Computed values

| Formula | Space group | System | Method | Work function φ [eV] |
|---|---|---|---|---|
| LaYIrGa | Amm2, no. 38 | (010) slab, 6.2 Å film | r2SCAN+SOC | 3.13 |